Calculated properties

Calculations on the reaction Si-Si + CH3OH → Si-OCH3 + H-Si of one molecule with one Si-Si bond in a-SiC:H with 42 at.% H (modeled as Si40C44H60) (cleaving one typical 2.47 Å bond, attacked Si center with 3 C and 1 Si ligands, leaving Si with 3 C and 1 Si, angles to the bond at the leaving atom 101°, 110° and 119°) with rev-vdW-DF2 on r²SCAN+rVV10 geometries (remark: the same calculation in r2SCAN+rVV10 missed its lab check on reaction energies; the glass is a bond-switching model) yield an energy change on reaction, starting from the free gas and the gas-free glass (negative when favoured) of 0.70 eV.
Calculations on gaseous Si(iBu)Cl3 (name: trichloro(isobutyl)silane) with binary-encounter-Bethe (BEB) theory on Hartree-Fock orbitals with an ωB97M-V threshold (remark: this method missed its lab check) yield a maximum total ionisation cross section by electron impact of 21.6 Å².
With DFT-HSE06, we obtain for the complex formed by a hydrogen interstitial and a hafnium substitutional on aluminum (H_i–Hf_Al) in α-alumina in R-3c (net magnetization 0 μB (q = +2), 1 μB (q = +1), metastable geometry for q = +2) (remark: one charge is never the lowest (negative U); the pair isn't bound at some charges) a configuration coordinate displacement ΔQ for the +2/+1 transition of 2.31 amu^½ Å and a ΔR_max between charge states +2 and +1 of 1.12 Å.
Calculations on the etch step H2O2(g) → H2O (near the surface, with no covalent bond to it) + O (on the site's neighbour Si and a further C), with the surface's Si-C parted (the first reaction of H2O2 near the C-Si back bond of (*Si)3CH) on 4H-SiC(000-1) slab whose top-layer C atoms are each capped with a single H (0.98 nm² surface cell) with r²SCAN+rVV10 (remark: on the hexagonally stacked one of this polytype's two terraces; charges from the smooth valence density) yield a total Bader charge Q of the gas-derived atoms in the adsorbed-product structure of -1.42 e.
With HSE06 on r²SCAN geometries, we obtain for a Zn atom (bonded to 4 O at 1.96 to 2.04 Å) (the higher in coupling of 2 such) in amorphous In-Zn-O with In:Zn = 1:2 (defect-free, melt-quenched sample 4) (remark: such values missed their lab check; a learned potential made the glass) a C_Q (e²qQ/h) of ⁶⁷Zn of 18.0 MHz.
With PBEsol on r²SCAN geometries, we obtain for the recoil ejection of O from the surface of W(110) + 0.5 ML O (3-fold hollow, 2×1) (kicked atom O, the highest in the slab, with 3 O-W bonds to the surface, launched at 50° to the outward surface normal, azimuth random among open directions, cell area 1.13 nm², 0 K) (remark: the same calculation in r2SCAN missed its lab check on differences between elements' cohesive energies) an unrelaxed binding energy of O (cost of removal as a neutral atom, all atoms fixed) of 7.95 eV.
With HSE06 on r²SCAN geometries, we obtain for a PKA on the Sb sublattice of Sb2Te3 (antimony telluride) (tetradymite structure, 6-fold coordinated by Te, 140-atom supercell at 0 K, r2SCAN+rVV10 lattice constants, recoil ~3° from [0001] and 53° from a bond direction, impact parameter 2.2 Å with the Te atom 4.8 Å ahead, single trajectory at 4.38 eV recoil energy) (remark: not checked against measurements) a trajectory's peak potential energy above that of the defect-free crystal of 3.50 eV.
Calculations on a manganese substitutional on zirconium (MnZr) in monoclinic zirconia (overall spin moment 1 μB when the defect charge is +2, 2 μB when it is +1) with DFT-r2SCAN (remark: the spin is unsure; may be a broken-symmetry spin state; one charge would lose its carrier to a band; from an extrapolated curve; such values missed their lab check) yield a ΔE_rel at q = +2, initial geometry q = +1 of 0.62 eV and a Huang–Rhys factor S for relaxation in charge state +2 from the geometry of charge state +1 of 15.
Calculations on vacancy-compensated 12.5 cation% Y-doped HfO2 in the polar Pca21 structure (3.12% of O sites vacant, dopants grouped on neighbouring cation sites) (Hf28Y4O62 cell at zero stress, coherent polarization reversal in which polar layers become spacers and vice versa) with DFT-r2SCAN (remark: the same calculation in r2SCAN+rVV10 missed its lab check; real films switch at far lower fields) yield an Ec,int from the path's maximum slope, forward direction of 10.9 MV/cm and an intrinsic coercive field from the maximum slope of the switching path, backward of 3.7 MV/cm.
Calculations on Eu-doped polar orthorhombic Hf0.5Zr0.5O2 (Pca2₁) with Eu on 12.5% of cation sites and charge-compensating vacancies on 3.12% of O sites (σ = 0, single SQS configuration, Hf14Zr14Eu4O62) with DFT-HSE06 (remark: not checked against measurements; 4f levels left out) yield a calculated bandgap (counting any defect levels) of 5.30 eV.
Calculations on an ordered monolayer of the thiol C10H5F17S (R-SH → RS* + ½ H2, R = 1H,1H,2H,2H-perfluorodecyl) on Ta-terminated (0001) face of θ-TaN with BEEF-vdW on rev-vdW-DF2 geometries (remark: this kind of calculation missed its lab check) yield an energetically most favorable coverage on a per-molecule basis (out of 2.69, 3.36 and 3.84) of 3.36 molecules/nm².
Calculations on Ge at the Σ5 (001) twist grain boundary in fcc Rh (substituting for Rh 1.1 Å from the boundary plane, one solute atom per 0.72 nm²) with DFT-r2SCAN (remark: this method missed its lab check) yield an E_seg relative to a substitutional site in bulk Rh (negative if bound) of -0.56 eV.
With DFT (LDA), we obtain for perovskite SrZrO3 with 1 Al and 1 Ta both substituting for Zr per 8 formula units (minimum-energy configuration among those sampled, fully optimized, P-1 symmetry, a ≤ b ≤ c in pseudocubic notation) (remark: not checked against measurements) an a-axis length of 4.004 Å, a unit-cell edge length b of 4.005 Å, a c-axis length of 4.011 Å, a formula-unit volume of 64.33 Å³, an avg. ∠M–X–M (X = anion linking MX₆ octahedra) of 159.6 deg and a max. cell-angle deviation from 90° of 0.1 deg.
With harmonic transition-state theory on RPBE//rev-vdW-DF2, we obtain for the splitting of surface-bound SiH2Cl2 into adsorbed SiHCl2 and one hydrogen adatom on the silicon-terminated (10-12) face of TaSi2 precovered with 17.7 tantalum atoms per square nanometer (surface cell area 1.53 nm²) (remark: the layer has a lower arrangement that the search missed; the barrier may be far too high, as the path may not begin at the reactant's lowest pose; the saddle is mainly another motion than the bond's breaking; further bonds break past the saddle) a log10 of the reaction probability per incident gas molecule at 300 °C of -4.5.
With r²SCAN-D4//ωB97X-D3(BJ), we obtain for gaseous Mn(CO) (name: carbonylmanganese) (remark: not checked against measurements; this method's vertical and adiabatic electronic energies are in an impossible order, so at least one is poor) an AEA of 0.98 eV and an anion vertical electron detachment energy (VEDE) of 0.76 eV.
With DFT-HSE06, we obtain for Ge on Si's site next to interstitial K in alpha-quartz SiO2 in P3221 (charge 0, spin 1/2, about C1 symmetry) (remark: this charge is never the stable one) an integrated spin density summed over all Ge sites of 0.50 electrons, an integrated spin density summed over all K sites of 0.00 electrons, an integrated spin density summed over all O sites of 0.48 electrons and an integrated spin density summed over all Si sites of 0.01 electrons.
Calculations on a surface Al atom (bonded to H and 3 N; 0.1 Å below the adsorbate-free surface's top heavy atom) beside intact adsorbed SiH2I2 on clean AlN(10-10) surface (at a coverage of 1.08/nm²) with r²SCAN ΔSCF on r²SCAN+rVV10 geometries (remark: its lab check passed, but had no case like this; at best metastable, as a reacted form is lower) yield an Al 2p3/2 chemical shift referenced to the substrate's own Al 2p3/2 line of 1.02 eV, an Al 2p3/2 XPS shift due to initial-state effects, measured from the substrate's own peak of 1.01 eV and a final-state contribution to the Al 2p3/2 core-level shift relative to the substrate peak of 0.01 eV.
With DFT-r2SCAN, we obtain for Ar at the (10-11)[1-210] symmetric tilt grain boundary in hcp Ru (substituting on the most compressed Ru site, one solute atom per 0.66 nm²) (remark: this method missed its lab check) an E_seg relative to a substitutional site in bulk Ru (negative if bound) of -0.48 eV.
Calculations on an added N atom (bonded to 2 O at 1.32 to 1.33 Å and 1 Hf at 2.22 Å; 0.8 Å into the amorphous In2O3 from the interface) at an O vacancy with added NH (charge +5; spin moment 1 μB; 1.3 Å into the amorphous In2O3 from the interface) in a stack of all-amorphous HfO2-on-In2O3 stack with DFT-HSE06 (remark: one small model of the interface; includes a wider rearrangement of the stack; atoms move off their sites; the passivant doesn't stay bonded at the defect) yield an IAO partial charge on N in the ground state of 0.14 e.
Calculations on the complex formed by a silicon substitutional on gallium and a magnesium substitutional on gallium (SiGa–MgGa) in cubic gallium arsenide (charge 0, Cs symmetry, local vibrational mode: the 2nd highest of 6) with PBEsol at r²SCAN's lattice yield a harmonic mode frequency ω (64-site supercell, Brillouin zone sampled at one point) of 371 cm-1.
Calculations on the reaction In-O + H2 → In-H + H-O of one molecule with one In-O bond in amorphous InGaZnO4 (at one 2.18 Å bond picked as typical, with the attacked In bonded to 5 O, and the leaving O to 1 Ga, 1 Zn and 1 In at angles of 114° and 126° to the bond) with r²SCAN on r²SCAN+rVV10 geometries (remark: barely checked against measurements; a learned potential made the glass; probably about 0.2 eV too low, to judge by coupled cluster on molecules; the search is unsure in glasses with a metal; reducing the cations instead may be far more favourable) yield an energy of the activated complex relative to the free gas and the bare glass of 1.76 eV and an Ea (from the molecule's lowest state next to the bond) of 0.49 eV.
With PBEsol on HSE06 geometries, we obtain for an O vacancy with added N (charge -1; 2.2 Å into the amorphous InGaZnO4 from the interface; nearest its centre are N at 0.0 Å, Ga at 1.9 Å and Zn at 2.0 Å) in a stack of bilayer model 2 of a-SiO2 on top of a-InGaZnO4 (remark: atoms' shifts narrowly missed their lab check; one small model of the interface; includes a wider rearrangement of the stack) a defect-induced initial-state Ga 2p core-level shift for one atom 1.9 Å from the defect center of -0.22 eV, a defect-induced initial-state Zn 2p core-level shift for one atom 2.0 Å from the defect center of -0.34 eV, a defect-induced initial-state Ga 2p core-level shift for one atom 2.0 Å from the defect center of -0.18 eV, a defect-induced initial-state In 3d core-level shift for one atom 2.2 Å from the defect center of -0.22 eV, a defect-induced initial-state O 1s core-level shift for one atom 2.8 Å from the defect center of -0.30 eV and a defect-induced initial-state O 1s core-level shift for one atom 2.9 Å from the defect center of -0.54 eV.
With r²SCAN molecular dynamics, we obtain for one impact of a neutral 50 eV Kr atom on p(2×2)-reconstructed clean Si(100) with buckled dimers (incidence: normal, impact parameters: 1.79 Å (first-layer Si) and 0.84 Å (Si, 1.4 Å deep), slab temperature: 0 K, depth origin: topmost host atom, positive downward) (remark: one trajectory, not a mean) a distance of the incident particle from the nearest target atom 1.2 fs into the simulation of 3.86 Å, a distance of the incident particle from the nearest target atom 7.3 fs into the simulation of 3.30 Å, a distance of the incident particle from the nearest target atom 13.3 fs into the simulation of 2.78 Å, a distance of the incident particle from the nearest target atom 19.5 fs into the simulation of 2.36 Å, a distance of the incident particle from the nearest target atom 25.7 fs into the simulation of 2.10 Å and a distance of the incident particle from the nearest target atom 32.3 fs into the simulation of 1.93 Å.
With r²SCAN with a full core hole, we obtain for an O atom (neighbours In at 2.17 Å (which has 5 O), In at 2.18 Å (4 O), In at 2.26 Å (6 O), In at 2.30 Å (6 O); 3.77 Å from the defect) at an O vacancy (charge 0; the missing O was bonded to 2 In and 1 Zn; nearest metals In at 1.5 Å, In at 1.9 Å, Zn at 2.1 Å, Zn at 3.6 Å and In at 3.6 Å) in amorphous In-Zn-O with In:Zn = 2:1 (remark: such values missed their lab check; a learned potential made the glass; includes a lasting rearrangement of the glass) an oxygen K-edge absorption threshold shift ΔE relative to the same atom in the absence of the defect of -0.03 eV and a shift of the intensity-weighted mean energy of the O K-edge absorption vs. the same atom with the defect absent of -0.08 eV.